LAK on r²SCAN geometries run on amorphous oxide of Ga and Zn in the atomic ratio 2:1, O atom (bonded to 2 Ga and 1 Zn at 1.83 to 2.11 Å), undefected host, quenched structure no. 7 (remark: such values missed their lab check; a learned potential made the glass) finished: ¹⁷O quadrupolar coupling constant C_Q = -5.21 MHz
HSE06 on r²SCAN geometries run on amorphous oxide with a metal composition of In:Ga:Zn = 3:2:1, O atom (bonded to 2 In and 1 Ga; 3.13 Å from the defect) at an O vacancy (charge 0; the missing O was bonded to 2 In and 2 Ga; nearest metals Ga at 1.7 Å, Ga at 1.8 Å, In at 2.0 Å, In at 2.4 Å and In at 3.5 Å) (remark: such values missed their lab check; a learned potential made the glass; includes a lasting rearrangement of the glass) finished: ¹⁷O quadrupolar coupling constant C_Q = 5.98 MHz